Calculated properties

a silicon dangling bond with three silicon back bonds near the interface of Hf0.5Zr0.5O2 on SiO2/Si(001) (0.6 Å into the Si from interface 1, the upper (001) face of Si against SiO2) was studied in hybrid DFT (HSE06) (remark: one site in one model; shallow levels aren't counted), where its thermodynamically stable charge state with the Fermi level at the Si valence band maximum equals 0.00 e and its equilibrium defect charge for the Fermi level at EC of Si equals -1 e.
The etch step NF3(g) → F (on 1 Al) + NF2 (on 1 O) (NF3 breaking its N-F bond) on bare α-Al2O3(0001) (1.37 nm² cell) was studied in transition-state theory on HSE06-D3(BJ)//r²SCAN+rVV10 (remark: not checked against measurements; a lower path may exist), where its common logarithm of the reaction frequency per free site in s⁻¹ at 25 °C, gas supplied at 1 Torr equals 3.9, its common logarithm of the reaction frequency per free site in s⁻¹ at 250 °C, gas supplied at 1 Torr equals 3.2, its common logarithm of the reaction frequency per free site in s⁻¹ at 600 °C, gas supplied at 1 Torr equals 3.0, its log10 of the rate constant (s⁻¹) from the adsorbed state at 25 °C equals 6.8, its log10 of the rate constant (s⁻¹) from the adsorbed state at 250 °C equals 9.6 and its log10 of the rate constant (s⁻¹) from the adsorbed state at 600 °C equals 11.1.
A Zn atom (neighbours O at 1.87, 1.90 and 1.92 Å; nearest metal Ga at 3.15 Å; 2.96 Å from the defect) at an O vacancy (charge +2; the missing O was bonded to 1 In and 2 Zn; nearest metals Zn at 2.2 Å, In at 2.4 Å, Zn at 3.0 Å, Ga at 3.1 Å and Ga at 3.2 Å) in InGaZnO4 in a low-density amorphous state at 5.24 g/cm³ was studied in DFT (r2SCAN) (remark: not checked against measurements; a learned potential made the glass; without the cell's charged background, about 0.2 eV higher per unit of positive charge; with the core hole its sign may differ), where its initial-state contribution to the Zn 1s binding energy shift from the average over Zn atoms in the defect-free film equals 1.18 eV and its change in the atom's initial-state Zn 1s binding energy on introducing the defect equals 1.38 eV.
The ligand transfer F* + AlCl(CH3)2 → Cl* + AlF(CH3)2, which hands Cl to a top Ga atom (originally bonded to 3 F and 2 O; already with 1 Cl in place of as many F) on fluorinated β-Ga2O3(010), θ(F) = 11.6 nm⁻² (1.37 nm² cell) was studied in RPBE//r²SCAN+rVV10 (remark: r2SCAN+rVV10 missed its lab check on barriers; a higher saddle may lie on the way; the surface is metastable, as it has a lower form), where its intrinsic activation energy (relative to the adsorbed reactant) equals 0.50 eV and its apparent activation barrier relative to the separated reactants equals -0.02 eV.
Substitutional Ta on the Sn site in cassiterite (SnO2) (charge +1, no free-carrier scattering, 1e20 defects/cm³) was studied in PBEsol (partly with r²SCAN force constants) + T-matrix and Boltzmann transport (remark: the same calculation in r2SCAN missed its lab check on dopants that give free carriers; the defect's scattering is probably a little low), where its mean phonon relaxation rate due to defect scattering at 1.5 THz equals 1.1 ns⁻¹, its mean phonon relaxation rate due to defect scattering at 2 THz equals 23 ns⁻¹, its mean phonon relaxation rate due to defect scattering at 3 THz equals 51 ns⁻¹, its mean phonon relaxation rate due to defect scattering at 4 THz equals 34 ns⁻¹, its mean phonon relaxation rate due to defect scattering at 6 THz equals 29 ns⁻¹ and its mean phonon relaxation rate due to defect scattering at 8 THz equals 85 ns⁻¹.
the gas-phase ion-pair formation e⁻ + InH2(NMe2) → InH2⁺ + NMe2⁻ + e⁻ was studied in B2GP-PLYP-D3(BJ)//ωB97X-D3(BJ) (remark: not checked against measurements), where its thermochemical onset at 0 K equals 8.96 eV.
Within DFT (PBEsol), α-PbO2-type TiO2 with 4 Ga for Ti and 2 O vacancies in 8 formula units (lowest arrangement found, stress-free) (remark: the same calculation in r2SCAN+rVV10 missed its lab check; the rutile cell is probably only metastable; the α-PbO2-type cell is probably only metastable; the α-PbO2-type cell is partly reconstructed; these methods wrongly put other TiO2 phases below rutile; the α-PbO2-type cell's phonons weren't tested) is found to have an E_rel (rutile reference) of -188.5 meV per formula unit.
the O-transfer step from adsorbed N2O to the Cu(111) surface, N2O* → N2* + O* was studied in harmonic transition-state theory on RPBE//rev-vdW-DF2 (remark: the saddle is mainly another motion than the bond's breaking), where its base-10 logarithm of the forward reaction rate constant in s⁻¹ at 200 °C equals 3.1, its base-10 logarithm of the forward reaction rate constant in s⁻¹ at 300 °C equals 4.5, its base-10 logarithm of the forward reaction rate constant in s⁻¹ at 400 °C equals 5.4, its log10 of the site-normalized backward rate constant in s⁻¹ at unit coverages, 300 °C equals -11.4 and its base-10 logarithm of the reactive sticking coefficient at 300 °C equals -10.6.
Within ωB97M-V/SMD//B3LYP-D4 with 12 explicit outer waters, aqueous C10H12N2O8⁴⁻ (singlet; ligand, in any protonation state: ethylenediaminetetraacetate) is found to have an average total IAO charge on the outer-sphere water molecules of -1.11 e.
The reaction O-H* + Ru(tmm)(CO)3 → O-Ru(CO)3(tmm·H)* (Ru(tmm)(CO)3 = tricarbonyl(trimethylenemethane)ruthenium) at a full inhibitor layer of trimethoxy(propyl)silane (bound by Si(nPr)(OMe)3 + H* → SiC5H13O2* + CH4O; 2.0 per nm²) on a-TiO2 (4.1 OH/nm²) (1.46 nm² cell) was studied in optB88-vdW//r²SCAN+rVV10 (remark: not checked against measurements; one patch of a glass that a learned potential made), where its ΔETS (vs. separated reactants) equals 1.11 eV, its Ea from the adsorbed state equals 1.99 eV, its ΔE‡ shift of the TS level by the inhibitor (inhibited − uninhibited, best site on each) equals 1.01 eV and its reaction energy from the separated reactants to the adsorbed products equals -0.46 eV.
Within ωB97M-V//r²SCAN+rVV10, the reaction O-Mo(NMe2)3* + H2O → O-Mo(NMe2)2(OH)* + HNMe2 (co-reactant's ligand exchange; following O-H* + Mo(NMe2)4 → O-Mo(NMe2)3* + HNMe2; the grafted Mo is bonded to one O of the surface) on alpha-cristobalite SiO2 (101) surface, single silanol coverage 4.9 /nm² (1.63 nm² cell) (remark: not checked against measurements; a structure isn't fully relaxed) is found to have a best-site reaction energy including product desorption, from separated reactants to separated products (best of the sites found) of -0.39 eV, a ΔE_rxn from the separated reactants to the adsorbed products, prior to desorption of -0.78 eV and an E_des (product) of 0.95 eV.
Substitutional Nb in fcc Au was studied in RPBE (remark: the same calculation in PBEsol missed its lab check), where its one third of the trace of the isotropic elastic dipole tensor, Tr(P)/3 (positive if the defect expands the lattice) equals -0.1 eV.
Within HSE06 on r²SCAN geometries, an O atom (bonded to 4 Zn; 2.80 Å from the defect) at an O vacancy (charge 0; the missing O was bonded to 1 In and 3 Zn; nearest metals Zn at 1.7 Å, In at 1.9 Å, Zn at 2.1 Å, Zn at 2.4 Å and Zn at 3.2 Å) in amorphous indium zinc oxide with an atomic In:Zn ratio of 1:3 (remark: such values missed their lab check; a learned potential made the glass; it may ionize in a larger cell) is found to have a ¹⁷O quadrupolar coupling constant C_Q of -3.89 MHz.
Mn substituting for W adjacent to V_S in free-standing monolayer 2H-WS2 was studied in hybrid DFT (HSE06) (remark: may be a broken-symmetry spin state; such sites, shapes and spins missed their lab check), where its total magnetic moment (spin only) in charge state +1 equals 2 μB, its total magnetic moment (spin only) in charge state 0 equals 1 μB and its total magnetic moment (spin only) in charge state -1 equals 2 μB.
Within ωB97M-V without VV10//ωB97X-D3(BJ), gaseous BMe(NH3) (name: ammine(methyl)boron) is found to have a permanent dipole moment (PDM) of 5.38 D.
An isolated 1.12 nm thick (110) slab of Mo (space group Im-3m) (5 atomic layers, 300 K, current along [1-1-1]) was studied in RPBE on rescaled r²SCAN geometries (remark: not checked against measurements), where its ballistic Landauer conductance per width equals 19.7 G₀/nm, its ballistic conductance per unit area equals 1.36 ×10¹⁵ S/m², its Sharvin conductance per unit area relative to the bulk value equals 1.11 and its conductivity normalised by its bulk value at the same constant τ equals 0.930.